Computed values

Ca2HfO6Ta (R3) was studied in PBEsol, where its calculated density equals 7.066 g/cm^3, its average nearest-neighbor distance ⟨dNN⟩ equals 2.087 Å, its unit cell dimension a equals 5.599 Å, its unit cell dimension c equals 13.91 Å and its average distance from the Hf site to its 6 nearest neighbors equals 2.080 Å.
Within PBEsol, LaY2Co2B2C3 (I4/mmm) is found to have a calculated density of 6.217 g/cm^3, an average nearest-neighbor distance ⟨dNN⟩ of 2.024 Å, a unit cell dimension a of 3.540 Å, a unit cell dimension c of 20.99 Å and an average C-site bond length (first coordination sphere) of 2.314 Å.
Within r2SCAN, CrO (P-62m) (remark: not the ground state) is found to have a calculated density of 5.151 g/cm^3, an average nearest-neighbor distance ⟨dNN⟩ of 2.033 Å, a unit cell dimension a of 5.140 Å, a unit cell dimension c of 2.875 Å and an average Cr-site bond length (first coordination sphere) of 2.115 Å.
Zr4C2NO (P-1) was studied in r2SCAN, where its calculated density equals 6.910 g/cm^3, its average nearest-neighbor distance ⟨dNN⟩ equals 2.293 Å, its unit cell dimension a equals 6.564 Å, its b-axis length equals 6.571 Å and its unit cell dimension c equals 6.585 Å.
Within r2SCAN, Ca3Ge4In2 (C2/m) is found to have a calculated density of 4.848 g/cm^3, an average nearest-neighbor distance ⟨dNN⟩ of 2.779 Å, a unit cell dimension a of 12.49 Å, a b-axis length of 4.182 Å, a unit cell dimension c of 9.087 Å and a lattice angle β of the conventional cell of 112.5 deg.
Within PBEsol, Al2CrMnPt4 (P4/mmm) (remark: not the ground state) is found to have a calculated density of 13.78 g/cm^3, an average nearest-neighbor distance ⟨dNN⟩ of 2.677 Å, a unit cell dimension a of 3.975 Å, a unit cell dimension c of 7.179 Å and an average distance from the Pt site to its 8 nearest neighbors of 2.678 Å.
Mg3Hg2ZnTe6 (Cm) was studied in r2SCAN, where its calculated density equals 5.406 g/cm^3, its average nearest-neighbor distance ⟨dNN⟩ equals 2.753 Å, its unit cell dimension a equals 19.76 Å, its b-axis length equals 4.559 Å, its unit cell dimension c equals 9.149 Å and its lattice angle β of the conventional cell equals 103.4 deg.
Within r2SCAN, BiCrNi6 (P4/mmm) is found to have a calculated density of 10.24 g/cm^3, an average nearest-neighbor distance ⟨dNN⟩ of 2.520 Å, a unit cell dimension a of 3.695 Å, a unit cell dimension c of 7.280 Å and an average distance from the Bi site to its 12 nearest neighbors of 2.672 Å.